Simulation summary

Compound & Symmetry & System & lab value & Method & Remark & Result \\
\hline
tetragonal Ta4AlSi & P4/mcc, no. 124 & neutral interstitial B atom (B_i), 24-atom supercell, referenced to the pure elements & - & r²SCAN+rVV10 & doubtful: it includes the strain energy of another functional's geometry & defect formation energy 0.8 eV \\
HgPb3Te4 & Pm-3m & - & - & GGA-PBEsol & - & shear modulus (Hill average) 20.93 GPa; Young's modulus (Hill average) 54.48 GPa; Poisson's ratio (Hill average) 0.302; longitudinal speed of sound in a polycrystal 2.917 km/s; transverse speed of sound in a polycrystal 1.554 km/s; elastic Debye temperature 162.9 K \\
monoclinic TaMo2S3Se3 & Cm, no. 8 & two-dimensional (2D) nanosheet, thickness 1 layer & - & DFT-LDA & doubtful & work function 5.8 eV \\
HfPd5Al & P4/mmm & - & - & PET-MAD-S 1.6 (machine-learned potential) & - & elastic constant C44 71.68 GPa; Poisson's ratio (Hill average) 0.309 \\
NbVI6 & P-31m & neutral I interstitial, 24-atom cell & - & r²SCAN+D3(BJ) & doubtful: the moment doesn't fit the electron count, so bands are partly filled on this k-mesh & net spin moment of the cell 5.386 μB; largest spin moment on one atom 2.479 μB \\
W2Mo3Se10 & Cm & sheet, 2 layers & - & r²SCAN+D3(BJ) & - & mean distance to the nearest neighbour 2.525 Å; height between the outermost atoms 9.857 Å; mean spacing of the layers 6.534 Å \\
monoclinic Sc3SiS2 & C2/m, no. 12 & Ti dopant on a Sc site (Ti_Sc) (site 1 of 2), site fraction 1/15 & - & r²SCAN & - & substitution energy 1.4 eV \\
Mg2MnBr6 & P-31m & - & - & r²SCAN+rVV10 & doubtful & hole mass (harmonic mean over directions) 1.275 m_e \\
monoclinic Bi3AsSe3(010) & P21/m, no. 11 & film thickness 8.4 Å & - & HSE12s & - & computed smallest direct gap 0.946 eV \\
tetragonal Pt4Cu(110) & I4/m, no. 87 & film thickness 4.3 Å & - & r²SCAN+SOC & - & density of states within about 0.2 eV of the Fermi level 1.472 states/eV per atom \\
hexagonal TaNb3C2N2(11-20) & P-6m2, no. 187 & film thickness 6.0 Å & - & optB88-vdW & doubtful: it includes the strain energy of another functional's geometry & surface energy 3.2 J/m² \\
VAu6Cu & Pmmm & neutral Au vacancy (site 2 of 4), 32-atom cell & - & AM05 & - & density of states within about 0.4 eV of the Fermi level 0.690 states/eV per atom; net spin moment of the cell 0.000 μB; largest spin moment on one atom 2.538 μB \\
TiZn6 & R-3m & (0001) surface, 13.8 Å film & - & GGA-PBEsol & - & density of states within about 0.2 eV of the Fermi level 0.495 states/eV per atom \\
monoclinic Ca6SeTe5(010) & C2/m, no. 12 & film thickness 6.6 Å & - & HSE & - & mean distance to the nearest neighbour 3.048 Å; distance between the film's outermost nuclei 4.590 Å; shortest distance between two atoms 2.931 Å \\
Ca3MnGa3Ge2 & P-62m & - & - & MACE-MPA-0 (machine-learned potential) & - & volume 21 Å³ per atom \\
monoclinic Ag4Cu2Ni3 & Cm, no. 8 & - & - & WC & doubtful: it includes the strain energy of another functional's geometry & energy of mixing from Ag4Cu5 and Ag4Ni5 in the C2/m structure 19.68 meV/atom \\
triclinic W3AgRh8 & P1, no. 1 & near pair & - & vdW-DF3-opt1 & - & density of states within about 0.4 eV of the Fermi level 0.723 states/eV per atom \\
trigonal MgAuP & P3m1, no. 156 & neutral Mg on the Au site (Mg_Au) (3-fold site), 24 atoms/cell & - & MN15-L & - & density of states within about 0.4 eV of the Fermi level 0.176 states/eV per atom \\
hexagonal LaScO3(11-20) & P-6m2, no. 187 & film thickness 14.8 Å & - & MACE-MPA-0 (machine-learned potential) & - & surface energy 1.7 J/m² \\
PtSeTe & P3m1 & - & - & GGA-PBEsol & - & lattice constant a 3.915 Å; lattice constant c 4.924 Å; density 10.20 g/cm³; mean distance to the nearest neighbour 2.600 Å; shortest distance between two atoms 2.576 Å \\
In3Sn & Pm-3m & (111) surface, 10.8 Å film & - & r²SCAN & - & work function 3.8 eV \\
W3MoS5Te3 & Pm & N substituting for S (site 4 of 5), 1 in 10 & - & MACE-MPA-0+D3(BJ) (machine-learned potential) & - & substitution energy 1.7 eV \\
tetragonal Zr3SiO8 & I-42m, no. 121 & neutral Zr vacancy (V_Zr) (4-fold site), 24-atom supercell, referenced to the pure elements & - & OFR2 & doubtful: it includes the strain energy of another functional's geometry & defect formation energy 15.9 eV \\
tetragonal GeSe2 & I-42d, no. 122 & Cr dopant on a Ge site (Cr_Ge), site fraction 1/10 & undoped GeSe2 (amorphous, glass): optical gap 2.24 eV (approximate) & sX-LDA & - & computed widest gap near the Fermi level 0.649 eV; computed gap between filled and empty levels 0.649 eV; net spin moment of the cell 2 μB; largest spin moment on one atom 3.539 μB \\